DFT results

Task: estimate the LAK on r2SCAN geometries result for an O atom (bonded to 2 In and 2 Zn; to 1 In and 3 Zn without the defect; 1.76 Å from the defect) at an O vacancy (charge +2; the missing O was bonded to 2 In and 2 Zn; nearest metals In at 2.0 Å, Zn at 2.3 Å, Zn at 2.3 Å, In at 3.0 Å and Zn at 3.4 Å) in amorphous mixed oxide of indium, gallium and zinc in the atomic proportions 3:1:1 (remark: such values missed their lab check; a learned potential made the glass; includes a lasting rearrangement of the glass).
Answer: quadrupole coupling C_Q of ¹⁷O -0.57 MHz

Task: estimate the DFT-r2SCAN result for rhombohedral Li1 Nb1 O3 (space group R3c) (structure type LiNbO₃, tensile axis ∥ [101̄1], other σ_ij = 0) (remark: the structure may change to another form before the highest stress; on a k-mesh that may miss the band edges; past the first instability in r2SCAN).
Answer: calculated band gap (at 22.5% tensile strain) 4.23 eV

Q: What does LDA + Kubo-Greenwood on PBEsol geometries give for randomly placed Si atoms on Pd sites in Pd2Si (space group P-62m) (12.2 per 100 lattice sites, or 18% of the Pd sites, atoms at rest, averaged over directions) (remark: not checked against measurements; part may come from the host's own distortion; the lattice partly rebuilt itself on relaxing; a cell changed shape, which a film might not allow)?
A: The residual resistivity is 156 μΩ cm and the residual resistivity per defect concentration is 13 μΩ cm per % of sites.

Task: estimate the RPBE on r2SCAN+rVV10 geometries result for one Pt atom on free-standing monolayer 1H-WSe2 with a vacancy of one W and all its six Se neighbours (remark: the same calculation in r2SCAN+rVV10 missed its lab check; the empty opening is metastable).
Answer: binding energy (at its deepest site, against the free atom, positive if bound) 6.55 eV and energy relative to an adatom on the pristine sheet (at its deepest site) -4.81 eV

Task: estimate the r2SCAN ΔSCF on r2SCAN+rVV10 geometries result for an S atom (in OS; bonded to O, and to 2 Ru of the surface) of reacted SOCl2 (split into OS (on Al and Ru) and 2 × Cl (on Al and Ru)) on bare RuAl(110) (coverage 1.00 per nm²) (remark: not checked against measurements; other products may be lower).
Answer: core-level S 2p3/2 binding-energy shift (relative to S bonded to O and 2 Cl in gaseous SOCl2, after adding the adsorbate-free surface's work function) -6.61 eV, initial-state part of the S 2p3/2 shift (relative to S bonded to O and 2 Cl in gaseous SOCl2, after adding the adsorbate-free surface's work function) -2.79 eV and final-state (screening) part of the S 2p3/2 shift (relative to S bonded to O and 2 Cl in gaseous SOCl2, after adding the adsorbate-free surface's work function) -3.82 eV

Task: estimate the r2SCAN + Boltzmann transport with a constant mean free path result for orthorhombic Au1 Cl1 Te2 (space group Cmcm) (r²SCAN geometry, a < c < b setting) (remark: this method missed its lab check; without dispersion, so weakly bound layers or chains may lie too far apart; its Fermi surface is small, so slight doping could change this greatly; a component's sign depends on the scattering that is assumed; so anisotropic that a polycrystal's value can lie far from the mean; numerically unsure, as it hardly conducts in one direction).
Answer: ordinary weak-field Hall coefficient at 295 K (negative if electron-like) (field along a) -618 ×10⁻¹⁰ m³/C, ordinary weak-field Hall coefficient at 295 K (negative if electron-like) (field along b) 49.9 ×10⁻¹⁰ m³/C, ordinary weak-field Hall coefficient at 295 K (negative if electron-like) (field along c) -19.4 ×10⁻¹⁰ m³/C and ordinary weak-field Hall coefficient at 295 K (negative if electron-like) (averaged over directions) -196 ×10⁻¹⁰ m³/C

Q: What does DFT-r2SCAN give for GaN (space group P63mc) (wurtzite structure, under a constant hydrostatic tension of 2 GPa, in tension along [0001], other stresses relaxed, stress and strain counted from the hydrostatic state)?
A: The distance between the Ga-N neighbours that the load stretches most (at 0% tensile strain) is 1.962 Å, the distance between the Ga-N neighbours that the load stretches most (at 1% tensile strain) is 1.973 Å, the distance between the Ga-N neighbours that the load stretches most (at 2.5% tensile strain) is 1.992 Å, the distance between the Ga-N neighbours that the load stretches most (at 5% tensile strain) is 2.029 Å, the distance between the Ga-N neighbours that the load stretches most (at 7.5% tensile strain) is 2.072 Å and the distance between the Ga-N neighbours that the load stretches most (at 10% tensile strain) is 2.130 Å.

Task: estimate the DD-RSH-CAM result for Ag on Ga's site in α-Ga2O3 (space group R-3c) (remark: less sure for a partly filled d or f shell; the host's gap may be too wide).
Answer: transition level above valence band (-1/-2) 3.84 eV and transition level below conduction band (-1/-2) 2.06 eV

Task: estimate the B2GP-PLYP-D3(BJ)//ωB97X-D3(BJ) result for gaseous HfCl(OEt) (name: chloro(ethoxo)hafnium) (remark: not checked against measurements; the spin-orbit correction may lower a closed shell slightly too much).
Answer: vertical ionization energy 7.22 eV, adiabatic ionization energy 6.73 eV, vertical electron affinity 0.52 eV and adiabatic electron affinity 0.68 eV

Q: What does PBE0-D3(BJ) on r2SCAN+rVV10 geometries give for the reaction P-O + HF → P-F + H-O of one molecule with one P-O bond in phosphosilicate glass (P/Si molar ratio 0.125, simulated as Si₃₂P₄O₇₄) (average of 3 typical bonds) (remark: the same calculation in r2SCAN+rVV10 missed its lab check on reaction energies; the glass is a bond-switching model)?
A: The reaction energy (from the free gas and the empty glass, negative if favourable) is 0.00 eV.

Q: What does HSE06 on r2SCAN geometries give for an O atom (bonded to 1 In, 1 Ga and 1 Zn; to 1 In, 2 Ga and 1 Zn without the defect; 2.42 Å from the defect) at an O vacancy (charge +2; the missing O was bonded to 2 In and 1 Zn; nearest metals Zn at 2.4 Å, Zn at 2.8 Å, In at 2.9 Å, Ga at 3.9 Å and Zn at 4.0 Å) in low-density a-InGaZnO₄ (ρ = 4.75 g/cm³) (remark: such values missed their lab check; a learned potential made the glass; includes a lasting rearrangement of the glass; the sign means little, as η is near 1)?
A: The quadrupole coupling C_Q of ¹⁷O is 5.63 MHz.

Task: estimate the rev-vdW-DF2 result for CCHCHCHCC on the Si/Ti-terminated C54 TiSi₂(131) surface (a < b < c setting).
Answer: shortest bond from adsorbate C to surface Ti 1.92 Å, shortest bond from adsorbate C to surface Si 1.83 Å, longest C-C bond length within the adsorbate 1.45 Å and longest C-H bond length within the adsorbate 1.10 Å

Task: estimate the r2SCAN+rVV10 result for one H2O molecule in methylated silica glass (SiCOH) with three Si atoms for every two methyl groups (simulation cell Si₂₇C₁₈O₄₅H₅₄) (site of lowest insertion energy in one supercell, nearest atom of the unperturbed glass 2.23 Å from its center, tightest contact H–O 1.88 Å, thermal motion neglected) (remark: the glass is a bond-switching model).
Answer: harmonic wavenumber of the guest with the glass held still (highest mode) 3760 cm-1, harmonic wavenumber of the guest with the glass held still (2nd highest mode) 3670 cm-1, harmonic wavenumber of the guest with the glass held still (3rd highest mode) 1640 cm-1, harmonic wavenumber of the guest with the glass held still (4th highest mode) 530 cm-1, harmonic wavenumber of the guest with the glass held still (5th highest mode) 430 cm-1 and harmonic wavenumber of the guest with the glass held still (6th highest mode) 390 cm-1

Task: estimate the harmonic transition-state theory on optB88-vdW//rev-vdW-DF2 result for the reaction Ti(CH3)Br3* + H* → TiBr3* + CH4* on Al-terminated Al3Ti(110) (remark: the same calculation in rev-vdW-DF2 missed its lab check on barriers).
Answer: log10 of the forward rate constant in s⁻¹ (200 °C, per site at unit coverages) 3.4, log10 of the forward rate constant in s⁻¹ (300 °C, per site at unit coverages) 5.2 and log10 of the forward rate constant in s⁻¹ (400 °C, per site at unit coverages) 6.4

Q: What does ωB97M-V//ωB97X-D3(BJ) give for the fragmentation of an isolated Mo(CO)₅(PF₃) molecule into Mo(CO)₅⁻ and PF₃ upon electron attachment (remark: not checked against measurements)?
A: The thermochemical threshold energy at 0 K is -0.18 eV.

Task: estimate the r2SCAN+rVV10 result for monoclinic HfO₂ of space group P21/c doped with Y (12.5% of cation sites) and Ti (6.25% of cation sites), compensated by vacancies on 3.12% of O sites (fully relaxed, single Hf₂₆Y₄Ti₂O₆₂ SQS).
Answer: density 9.106 g/cm³ and effective polar phonon frequency 331 cm-1

Task: estimate the HSE06 on r2SCAN geometries result for an O atom (bonded to 4 Zn; 3.27 Å from the defect) at an O vacancy (charge 0; the missing O was bonded to 4 Zn; nearest metals Zn at 1.7 Å, Zn at 1.9 Å, Zn at 2.1 Å, Zn at 2.8 Å and Zn at 2.9 Å) in amorphous In-Zn-O with In:Zn = 1:5 (remark: such values missed their lab check; a learned potential made the glass; it may ionize in a larger cell).
Answer: quadrupole coupling C_Q of ¹⁷O 1.84 MHz

Q: What does DFT-HSE06 give for a Bi substitutional on Ga in monoclinic Al7 Ga1 N8 (space group Cm) (ordered phase of the alloy) (remark: spin-orbit coupling matters here, and is left out; a charge may not be stable; the host's gap may be too narrow)?
A: The transition level above valence band (0/-1) is 4.74 eV, the transition level below conduction band (0/-1) is 0.49 eV, the transition level above valence band (-1/-2) is 4.94 eV and the transition level below conduction band (-1/-2) is 0.29 eV.

Q: What does DFT-r2SCAN give for an O atom (bonded to 2 In and 1 Zn; 3.32 Å from the defect) at an O vacancy (charge +2; the missing O was bonded to 4 In; nearest metals In at 2.3 Å, In at 2.3 Å, In at 2.6 Å, In at 2.6 Å and In at 3.3 Å) in amorphous In-Ga-Zn oxide (In:Ga:Zn = 4:2:3) (remark: not checked against measurements; a learned potential made the glass; without the cell's charged background, about 0.2 eV higher per unit of positive charge; with the core hole its sign may differ)?
A: The initial-state O 1s binding-energy shift (relative to its element's mean in the defect-free film) is -0.29 eV and the initial-state O 1s binding-energy shift (relative to the same atom without the defect) is 0.21 eV.

Q: What does rev-vdW-DF2 give for an ordered monolayer of the alcohol C18H38O (R-OH → RO* + H*, R = octadecyl, H* on a surface anion) on adsorbate-free anatase TiO₂(101) (5.17 molecules/nm², 2 per cell) (remark: protons moved, so the layer isn't quite the equation's product)?
A: The number of gauche bonds in the tails is 0 per cell, the mean number of bonds to the surface is 1 per molecule and the mean bond length from the molecule's O to the surface's Ti is 2.07 Å.

Task: estimate the LAK on r2SCAN geometries result for an In atom (bonded to 5 O; 2.68 Å from the defect) at interstitial H (charge -1; as H on metal; nearest metals In at 1.9 Å, In at 1.9 Å, In at 2.7 Å, In at 2.7 Å and In at 3.4 Å) in amorphous In2O3 (remark: such values missed their lab check, which had only other elements; a learned potential made the glass; usually not the lowest form at this charge; includes a lasting rearrangement of the glass).
Answer: quadrupole coupling C_Q of ¹¹⁵In 191 MHz

Q: What does rev-vdW-DF2 give for adsorbed SiHI₂ on the silicon-terminated (210) surface of TiSi (indexed with b < c < a) (remark: a bond is so stretched that an adsorbate may be little more than its pieces; some starts fell apart, so it may be short-lived)?
A: The net Bader charge on the adsorbate is -0.76 e, the work function change on adsorption (one adsorbate per 0.97 nm²) is 0.28 eV and the highest harmonic wavenumber of the adsorbate is 1584 cm-1.

Q: What does scalar-relativistic r2SCAN give for the Ca–La pair (neutral atoms, isolated) (lowest-energy electronic solution found, classical scattering integral over the repulsive part of the pair potential, energy as E_CM) (remark: not checked against measurements)?
A: The momentum-transfer cross section (at 100 eV) is 4.82 Å², the momentum-transfer cross section (at 300 eV) is 2.89 Å², the momentum-transfer cross section (at 1000 eV) is 1.46 Å² and the momentum-transfer cross section (at 3000 eV) is 0.739 Å².

Q: What does rev-vdW-DF2 give for adsorbed cyclo-CCCH₂CH₂CH(O)CH on the (110) surface of tungsten?
A: The net Bader charge on the adsorbate is -1.95 e, the work function change on adsorption (one adsorbate per 1.14 nm²) is -0.73 eV and the highest harmonic wavenumber of the adsorbate is 3040 cm-1.